DFT results

compound, symmetry, functional, result
NbCs2Te3, Cmcm, r²SCAN+rVV10, other spins edge below the valence band top 0.50 eV; other spins edge above the conduction band bottom 0.09 eV
AlVNb2B8, P6/mmm, r2SCAN, volume 8.7 Å³/atom
TiInCuTe3, Cmcm, r²SCAN+rVV10, volume 25.3 Å³/atom
BiBaAs2, C2/m, r²SCAN+rVV10, energy of formation -0.71 eV/atom
Sc4CSeS2, P2/m, r2SCAN, reflectance (450 nm) 29 %; reflectance (550 nm) 27 %; reflectance (633 nm) 21 %; reflectance (650 nm) 21 %
HfSnBr6, P-31c, HSE06, computed least direct gap 3.48 eV; computed band gap with spin-orbit coupling 3.34 eV; computed least direct gap with spin-orbit coupling 3.37 eV
Ga2V2O7, C2/c, r²SCAN+U, quadrupole coupling size (V) 7.39 MHz; highest NQR line (V) 1.52 MHz
IrNiSc2, P4/mmm, r2SCAN, states at the Fermi level 0.52 per eV per atom
Cu3MgMn4O12, Im-3, r²SCAN+U shifted to the HSE06 gap, direct absorption at 589 nm 0.00 per μm; efficiency of an ideal solar cell 0.5 μm thick by direct absorption 10.5 %
MnV2O10P2, P2_1/c, r²SCAN+U, "electrons per atom (filled shells, Mn 3d) 5.1; band centre from the valence band top (filled shells, Mn 3d) -2.57 eV; electrons per atom (filled shells, V 3d) 3.0; band centre from the valence band top (filled shells, V 3d) -3.48 eV; electrons per atom (filled shells, P 3p) 1.0; band centre from the valence band top (filled shells, P 3p) -6.44 eV"
ZrCoAl, P-62m, r2SCAN, unscreened plasma energy of free electrons 2.48 eV; least unscreened plasma energy over polarisations 2.05 eV; lowest plasmon 16.73 eV; sunlight absorbed by an opaque piece 44 %; daylight through a 10 nm film 15 %; width of hyperbolic range 0.00 eV
BaBe(AsO4)F, Cc, r²SCAN + SOC, valence spin splitting 0.00 meV; conduction spin splitting 0.00 meV
Pt3AuAs8, R-3, r2SCAN, permittivity at 633 nm (ε1) 18; permittivity at 633 nm (ε2) 24
Ga5Rb8H15, Fd-3, r2SCAN, energy of formation -0.28 eV/atom
RuCaSi2, P2_1/m, r2SCAN, elastic constant (C11) 214 GPa; elastic constant (C12) 71.6 GPa; elastic constant (C13) 73.8 GPa; elastic constant (C22) 180 GPa; elastic constant (C23) 83.2 GPa; elastic constant (C33) 197 GPa
Bi2PtBa, Cmcm, r²SCAN+rVV10, states at the Fermi level 0.35 per eV per atom
GaPd6As, P4/mmm, r2SCAN, "electrons per atom (filled shells, As 4s) 1.7; band centre from the Fermi level (filled shells, As 4s) -11.36 eV; electrons per atom (filled shells, As 4p) 3.2; band centre from the Fermi level (filled shells, As 4p) -5.05 eV"
BaCeCuTe3, Cmcm, r²SCAN+rVV10, mean Bader charge (Ba) 1.42 e; mean Bader charge (Ce) 1.67 e; mean Bader charge (Cu) 0.15 e; mean Bader charge (Te) -1.08 e
Mn3In2Sb3O14, C2/m, r²SCAN+U, magnetisation 0.18 T
NpPaLiO6, P-31c, r2SCAN, "electrons per atom (filled shells, Pa 6d) 1.5; band centre from the valence band top (filled shells, Pa 6d) -3.46 eV; electrons per atom (filled shells, Pa 5f) 1.4; band centre from the valence band top (filled shells, Pa 5f) -2.21 eV; electrons per atom (filled shells, Np 6d) 1.6; band centre from the valence band top (filled shells, Np 6d) -3.66 eV"
SnInAgS4, Imma, r2SCAN, electron mass (along b) 0.17 m_e; electron mass (along c) 0.20 m_e; electron mass (along a) 0.22 m_e
iridium(III) sulfate, R-3, r²SCAN shifted to the HSE06 gap, onset of direct absorption at 1 per μm 3.99 eV; computed onset above band gap 0.04 eV; onset of direct absorption at 10 per μm 4.34 eV; direct absorption at 589 nm 0.00 per μm; efficiency of an ideal solar cell 0.5 μm thick by direct absorption 0.0 %
In5La6Sr, Immm, r2SCAN, log moment slope with log volume 0.45; hydrostatic bulk modulus 42.7 GPa
Ba3CaRu2O9, P-3m1, r2SCAN, hole mass (in the ab plane) 2.9 m_e; hole mass (along c) 4.3 m_e